First-principles data

- Cd$_4$TeSe$_3$ (P$\bar{4}$3m): WC (remark: doubtful: it includes the strain energy of another functional's geometry) CdTe–CdSe mixing energy (F$\bar{4}$3m endmembers as reference) 10.81 meV atom⁻¹
- Cd$_4$Te$_3$Se (P$\bar{4}$3m): HSE06 (remark: doubtful: it includes the strain energy of another functional's geometry) CdTe–CdSe mixing energy (F$\bar{4}$3m endmembers as reference) 10.97 meV atom⁻¹
- Cd$_2$TeSe (P$\bar{4}$m2): vdW-DF-cx CdTe–CdSe mixing energy (F$\bar{4}$3m endmembers as reference) 13.79 meV atom⁻¹